{"compound": "rhombohedral Pb2Se3", "space_group": "R-3c", "system": "-1% biaxial strain in the (0001) plane", "method": "r2SCAN+rVV10", "lattice parameter a [Å]": 7.236, "length of lattice vector c [Å]": 20.00, "density ρ [g/cm3]": 7.156, "average nearest-neighbor distance [Å]": 2.860, "shortest Se–X distance (X in the first shell) [Å]": 2.860, "maximum distance from Se to its first-shell neighbors [Å]": 2.969}
{"compound": "tetragonal Na2SnBrI3", "space_group": "I4mm", "system": "at 6 GPa", "method": "HSE", "lattice parameter a [Å]": 5.739, "length of lattice vector c [Å]": 14.28, "density ρ [g/cm3]": 4.417, "average nearest-neighbor distance [Å]": 2.726, "shortest Sn–X distance (X in the first shell) [Å]": 2.690, "maximum distance from Sn to its first-shell neighbors [Å]": 3.016}